Calculated properties

Within r2SCAN ΔSCF, amorphous indium zinc oxide with an atomic In:Zn ratio of 5:1 (in the absence of defects) (remark: such values missed their lab check; a learned potential made the glass) is found to have a change in the mean binding-energy difference O 1s less Zn 2p (relative to crystalline ZnO, highest of 7 quenched samples) of -0.41 eV and a scatter (1σ) of the change in the mean binding-energy difference O 1s less Zn 2p (over 7 quenched samples) of 0.07 eV.
Within RPBE, the Σ9 (221)[1-10] symmetric tilt GB in fcc Ag with substitutional Ga (Ga at one atom per 0.51 nm² of GB, loading along the GB normal at 0 K, no Poisson relaxation, 80-site bicrystal cell, narrowest dimension 5.8 Å, GB separation 14 Å, strain from clean bicrystal length L0, σ > 0 in tension) is found to have a normal stress (at 12% strain) of 4.9 GPa and a normal stress (at 15% strain) of 5.1 GPa.
Se_N at a two-Si-backed N dangling-bond site near the interface of Si3N4 with the polar faces of Al0.25Ga0.75N (3.3 Å inside a-Si3N4, from interface 1, the metal face (0001) of Al0.25Ga0.75N against Si3N4) was studied in TASK (remark: one site in one model; shallow levels aren't counted; includes a wider rearrangement of the stack; the carrier is trapped on other atoms nearby), where its stable charge with the Fermi level at the VBM of Al0.25Ga0.75N equals 2 e and its stable charge with the Fermi level at the CBM of Al0.25Ga0.75N equals -2 e.
Within optB88-vdW//rev-vdW-DF2, the reaction Al(CH3)2* → Al(CH3)* + CH3* on Al/Ru-terminated RuAl(110) (remark: this method puts whole depositions too far uphill) is found to have a reaction energy (each species adsorbed separately) of -0.15 eV.
A surface O atom (bonded to Ga, and to Si of the adsorbate; 0.5 Å above the adsorbate-free surface's top heavy atom) beside reacted Si2Cl6 (split into Cl4Si2 (on O) and 2 × Cl (on Ga)) on bare (010)-oriented β-Ga2O3 surface (adsorbate coverage of 0.73 per nm²) was studied in r2SCAN on r2SCAN+rVV10 geometries (remark: the surface is metastable, as it has a lower form; other products may be lower), where its Bader charge of O (ground state) equals -1.47 e and its Bader charge of O (with the core hole, counting its charge) equals -0.88 e.
Sc at the La position in A-La2O3 (charge +1, spin 1/2, about Cs symmetry, nucleus: Sc with 4 O at 1.99 to 2.02 Å, part of the defect, 3.15 Å from the atom with the most spin) was studied in PBEsol on HSE06 geometries (remark: transition-metal guests' couplings missed their lab check), where its isotropic ⁴⁵Sc hyperfine coupling a equals -3.05 MHz and its axial ⁴⁵Sc hyperfine coupling b (A∥ = a + 2b) equals -0.47 MHz.
Within r2SCAN+rVV10, beryllium and germanium co-doped GaN, rocksalt phase, at 8.33% and 8.33% of the cation sites, respectively (fully relaxed, single Ga40Be4Ge4N48 SQS) is found to have an effective coordination number of N of 5.3 and a mean bond length of N of 2.053 Å.
Within LAK on r2SCAN geometries, an O atom (bonded to 3 In; 3.33 Å from the defect) at interstitial H (charge -1; as a hydroxyl; nearest metals In at 2.6 Å, In at 2.7 Å, In at 2.8 Å, In at 3.5 Å and In at 3.6 Å) in amorphous In2O3 (remark: such values missed their lab check; a learned potential made the glass; the structure isn't a minimum in HSE06; it may ionize in a larger cell; metals trap two of the electrons, and in HSE06 such forms are almost never as stable as charge +1; includes a lasting rearrangement of the glass) is found to have a quadrupole coupling C_Q of ¹⁷O of 4.50 MHz.
Within HISS, an interfacial N dangling bond backed by three Ga, with H added, in HfO2/GaN(0001) (in the GaN, 1.3 Å away from interface 2 with HfO2, nitrogen face (000-1)) (remark: one site in one model; a lower structure may be missing; not checked against measurements) is found to have a binding energy (positive if bound) relative to a free H atom (charge 0 before and after) of 4.72 eV, a binding energy (positive if bound) relative to a free H atom (Fermi level at mid-gap of GaN) of 4.62 eV and a binding energy (positive if bound) relative to a free H atom (Fermi level at the CBM of GaN) of 2.59 eV.
the gas-phase dissociative ionization e⁻ + GeH3(NMe2) → GeH3 + NMe2⁺ (rearranged) + 2 e⁻ was studied in ωB97M-V//ωB97X-D3(BJ) (remark: not checked against measurements), where its thermochemical threshold energy at 0 K equals 8.73 eV.
Within r2SCAN ΔSCF on r2SCAN+rVV10 geometries, a C atom (in C4H12N2Sb; bonded to 3 H and N; 1.1 Å above the adsorbate-free surface's top heavy atom; one of 3 alike) of the adsorbed product of the step O-H* + Sb(NMe2)3 → O-Sb(NMe2)2* + HNMe2 on hydroxyl-covered monoclinic HfO2(-111) with OH densities of 2.3 nm⁻² (terminal) and 2.3 nm⁻² (bridging) (adsorbate coverage of 0.76 per nm²) (remark: its lab check passed, but had no case like this; the product may have lower forms; less sure, as electrons probably drifted into a level that the hole pulls down) is found to have a core-level C 1s binding energy (from the vacuum level of the adsorbate-free surface, calibrated to one measured line) of 290.82 eV.
Within r2SCAN+rVV10, the band of the C-O stretch of CO bonded to W (the lower in wavenumber of 2 such; 2 modes per cell) at the reacting site before the step W(CO)5* → W(CO)4* + CO* (earlier: W(CO)6 dissociates at its bond to CO) on bare (0001)-oriented Ru (supercell cross-section 1.0 nm²) (remark: not checked against measurements) is found to have an infrared intensity (per cell, field normal to the surface) of 23 km/mol.
Within r2SCAN, a suspended (110)-oriented film, 0.63 nm in thickness, of CTa (Fm-3m) (4-layer slab at 300 K, current in the [1-10] direction) (remark: not checked against measurements) is found to have a ballistic conductance per width of 6.08 G₀/nm, a ballistic conductance per cross-sectional area of 0.746 ×10¹⁵ S/m², a ratio to the bulk's ballistic conductance per area of 0.695 and a ratio to the bulk's conductivity (at the same constant relaxation time) of 0.462.
A complex of Ge at the Al position and S at the N position in AlN (charge +1, spin 1/2, about Cs symmetry, nucleus: Al with 4 N at 1.89 to 1.90 Å, 3.33 Å from the atom with the most spin) was studied in r2SCAN on HSE06 geometries (remark: this charge is never the stable one; the isotropic part lacks core polarization), where its isotropic ²⁷Al hyperfine coupling a equals 34.7 MHz and its axial ²⁷Al hyperfine coupling b (A∥ = a + 2b) equals 2.53 MHz.
a free-standing (010) slab of polar orthorhombic (Pca21) HfO2 with 6 cation layers (polar axis c, 2×1 cell, bare, doped with 1 La for Hf and 1 interstitial H per 53 Å² cell, dopants in the second cation layer at the face with the higher vacuum level before doping) was studied in r2SCAN+rVV10 (remark: not checked against measurements; the k-mesh can miss a band edge), where its ionisation energy (face with the higher vacuum level before doping) equals 8.11 eV, its ionisation energy (face with the lower vacuum level before doping) equals 8.11 eV, its electron affinity (face with the higher vacuum level before doping) equals 3.77 eV, its electron affinity (face with the lower vacuum level before doping) equals 3.77 eV and its computed band gap (counting any surface states) equals 4.34 eV.
Sc at the Sn position in rutile O2Sn (P42/mnm) (charge 0, spin 1/2, about Cs symmetry, nucleus: O with 2 Sn at 2.03 to 2.05 Å and 1 Sc at 2.09 Å, 2.95 Å from the atom with the most spin, mean of 2 alike) was studied in HSE06, where its net p spin on the atom (in its PAW sphere) equals 0.021 electrons.